First-principles data

| Formula | System | Method | Remark | Result |
|---|---|---|---|---|
| Si–H bond oxidation in Si(OH)3-H by aqueous HO2⁻ | with 3 extra water molecules treated explicitly, 1 mol L⁻¹ etchant, oxidation via a multistep mechanism | ωB97M-V/SMD//B3LYP-D4 | this method missed its lab check; probably too high, as this functional overestimates saddles with a long O-O bond | free energy of the second transition state (H–O bond forming, Si–H and O–O bonds breaking, hydrogen transfer) with respect to the isolated reactants at 25 °C 55.7 kJ mol⁻¹ |
| MoOBr2(a) → MoBr2(a) + O(a) on the Si-terminated (112) face of the tetragonal polymorph of MoSi2 | - | RPBE//rev-vdW-DF2 | - | activation energy (E_a) relative to the adsorbed reactant state 0.27 eV |
| clean 2×1 Si(001) with all top-layer sites occupied by arsenic | reaction Al (adatom) + As (top layer) → Al (top layer) + As (adatom) (an adatom's exchange into the top layer), in-plane supercell area 2.36 nm² | transition-state theory on r²SCAN+rVV10 | not checked against measurements; a lower path may exist | log10[k(400 °C)/s⁻¹] 1.4; log10[k(600 °C)/s⁻¹] 3.9; log10[k(800 °C)/s⁻¹] 5.5; log10[k(1000 °C)/s⁻¹] 6.5 |
| clean (110)-oriented RuAl surface | Si atom (in ClSi; bonded to Cl, and to 2 Ru and Al of the surface) of reacted SiCl2 (split into ClSi (on Al and Ru) and Cl (on Al and Ru)), coverage = 1.00/nm2 | PBEsol ΔSCF on r²SCAN+rVV10 geometries | not checked against measurements; other products may be lower | E_B(Si 2p3/2) + Φ(adsorbate-free surface) − E_B(Si 2p3/2 of Si bonded to 2 Cl in gas-phase SiCl2) -4.65 eV |